formula	space group	method	result
hexagonal Au$_3$Ta	No. 187	r2SCAN meta-GGA	average Bader charge of Ta 0.93 e; average Bader charge of Au -0.31 e
rhombohedral Br$_2$FrRb	No. 166	r²SCAN+rVV10	average Bader charge of Fr 0.84 e; average Bader charge of Rb 0.84 e; average Bader charge of Br -0.84 e
monoclinic BeNi$_2$Sc$_2$	No. 15	r2SCAN meta-GGA	average Bader charge of Sc 1.47 e; average Bader charge of Ni -1.95 e; average Bader charge of Be 0.95 e
monoclinic Co$_2$HfSb$_2$Zr	No. 6	r2SCAN meta-GGA	average Bader charge of Hf 1.56 e; average Bader charge of Zr 1.51 e; average Bader charge of Co -0.95 e; average Bader charge of Sb -0.59 e
monoclinic IrNa$_2$O$_6$Tl$_2$	No. 12	r2SCAN meta-GGA	average Bader charge of Na 0.89 e; average Bader charge of Tl 1.37 e; average Bader charge of Ir 1.90 e; average Bader charge of O -1.07 e
TiB	Pnma	r2SCAN meta-GGA	average Bader charge of Ti 1.35 e; average Bader charge of B -1.35 e
monoclinic Ag$_2$F$_6$PdZn	No. 14	r2SCAN meta-GGA	average Bader charge of Ag 0.79 e; average Bader charge of Zn 1.52 e; average Bader charge of Pd 1.12 e; average Bader charge of F -0.70 e
La12GeSi5	Immm	r2SCAN meta-GGA	average Bader charge of La 0.86 e; average Bader charge of Ge -2.05 e; average Bader charge of Si -1.64 e
trigonal B$_{12}$H$_{12}$U	No. 159	r2SCAN meta-GGA	average Bader charge of U 1.72 e; average Bader charge of B 0.49 e; average Bader charge of H -0.63 e
cubic HgI$_4$Na$_2$	No. 227	r²SCAN+rVV10	average Bader charge of Na 0.86 e; average Bader charge of Hg 0.51 e; average Bader charge of I -0.56 e
tetragonal SnTi$_5$Zn$_2$	No. 139	r2SCAN meta-GGA	average Bader charge of Ti 0.76 e; average Bader charge of Zn -1.07 e; average Bader charge of Sn -1.68 e
monoclinic Ca$_2$O$_6$SnV	No. 14	r²SCAN+U	average Bader charge of Ca 1.60 e; average Bader charge of Sn 2.55 e; average Bader charge of V 2.24 e; average Bader charge of O -1.33 e
rhombohedral As$_5$Zn$_6$	No. 167	r2SCAN meta-GGA	average Bader charge of Zn 0.55 e; average Bader charge of As -0.66 e
orthorhombic AsMnNaO$_4$	No. 62	r²SCAN+U	average Bader charge of Na 0.88 e; average Bader charge of Mn 1.59 e; average Bader charge of As 2.78 e; average Bader charge of O -1.31 e
BaPt2BiAs	P21/m	r2SCAN meta-GGA	average Bader charge of Ba 1.36 e; average Bader charge of Pt -0.76 e; average Bader charge of Bi 0.28 e; average Bader charge of As -0.11 e
SnAsSe3	P63mc	r²SCAN+rVV10	average Bader charge of Sn 1.09 e; average Bader charge of As 0.59 e; average Bader charge of Se -0.56 e